First-principles data

With rev-vdW-DF2, we obtain for the reaction Mo(CH3C(CH2)(CH3)N)((CH3)3CN)(N(CH3)2)2* → Mo((CH3)3CN)(N(CH3)2)2* + CH3C(CH2)(CH3)N* on Mo/Si-terminated tetragonal MoSi2(110) (remark: this method missed its lab check; the barrier may be too low, as DFT didn't follow the whole path) an intrinsic activation energy of the surface step, from the adsorbed reactant of 0.52 eV.

With RPBE//rev-vdW-DF2, we obtain for (CH3)2NNH2* decomposition to CH3N(CH2)NH2* and H* on the (110) face of molybdenum carrying 2.3 acetylacetonate groups per square nanometer (1.75 nm² cell, acac: acetylacetonate) (remark: the layer has a lower arrangement that the search missed; the reactant is unbound in this method, so this means little) an intrinsic activation energy of the surface step, from the adsorbed reactant of 0.60 eV.

Calculations on the reaction HfH(NH2)Cl* → HfH(NH2)* + Cl* on Hf/N-terminated HfN(100) with rev-vdW-DF2 (remark: this method missed its lab check) yield an intrinsic activation energy of the surface step, from the adsorbed reactant of 0.75 eV.

With RPBE//rev-vdW-DF2, we obtain for the decomposition of chemisorbed or physisorbed SiClF3 to surface-bound SiClF2 and F on Co/Si-terminated CoSi2(110) (remark: DFT didn't follow the whole path; the reactant is unbound in this method, so this means little) an intrinsic activation energy of the surface step, from the adsorbed reactant of 1.29 eV.

Calculations on the reaction Ni(CH2CHCH2)2* → Ni(CH2CHCH2)* + CH2CHCH2* on Ni/Si-terminated NiSi(111) precovered with 5.2 Cl per nm² (1.16 nm² cell) with RPBE//rev-vdW-DF2 (remark: the layer rearranges into a higher form than its reference, and a lower one may exist; the search may have missed a lower arrangement of the layer; the reactant is unbound in this method, so this means little) yield an intrinsic activation energy of the surface step, from the adsorbed reactant of 0.00 eV.

With r²SCAN+rVV10//rev-vdW-DF2, we obtain for the reaction AlH2(dmap)* → AlH(dmap)* + H* on Al/Cu-terminated θ-CuAl2(101) (dmap: 1-dimethylamino-2-propoxide) (remark: the same calculation in rev-vdW-DF2 missed its lab check; a bond is so stretched that an adsorbate may be little more than its pieces; the path may not begin at the reactant's pose) an intrinsic activation energy of the surface step, from the adsorbed reactant of 0.32 eV.

With rev-vdW-DF2, we obtain for CH3CH2OH(a) → CH3CHOH(a) + H(a) on the Pt(111) facet (remark: this method missed its lab check) an intrinsic activation energy of the surface step, from the adsorbed reactant of 0.58 eV and a transition-state energy referenced to the vapour-phase reactant of -0.10 eV.

Calculations on the reaction AlBr3* → AlBr2* + Br* on Al-terminated D023-ZrAl3(110) with RPBE//rev-vdW-DF2 yield an intrinsic activation energy of the surface step, from the adsorbed reactant of 0.01 eV and a transition-state energy referenced to the vapour-phase reactant of -1.44 eV.

Calculations on IrF3(a) → IrF2(a) + F(a) on the Ir(100) facet with rev-vdW-DF2 (remark: this method missed its lab check; further bonds break past the saddle) yield an intrinsic activation energy of the surface step, from the adsorbed reactant of 0.38 eV.

With RPBE//rev-vdW-DF2, we obtain for the dissociation step *CHCCCHCHC → *CCHCHC + *CHC on O/Rh(211) with 5.6 O atoms per nm² already on the surface (supercell area of 1.07 nm²) (remark: the layer rearranges into a higher form than its reference, and a lower one may exist; the search may have missed a lower arrangement of the layer) an intrinsic activation energy of the surface step, from the adsorbed reactant of 1.04 eV, a reverse activation energy relative to the separately adsorbed products of 1.58 eV and an ETS(covered) − ETS(clean), both relative to the gas phase of 1.02 eV.

With RPBE//rev-vdW-DF2, we obtain for the reaction Pt(MeCp)(CH3)2* → Pt(CH3)2* + (MeCp)* on Si-terminated PtSi(011) (axes b < a < c) an intrinsic activation energy of the surface step, from the adsorbed reactant of 0.32 eV.

Calculations on the decomposition Al(CH3)2Cl* → Al(CH3)Cl* + CH3* on CuAl(001) in its η2 phase (Al/Cu-terminated, axes b < c < a) with r²SCAN+rVV10//rev-vdW-DF2 (remark: the same calculation in rev-vdW-DF2 missed its lab check) yield an intrinsic activation energy of the surface step, from the adsorbed reactant of 0.65 eV and a transition-state energy referenced to the vapour-phase reactant of -1.18 eV.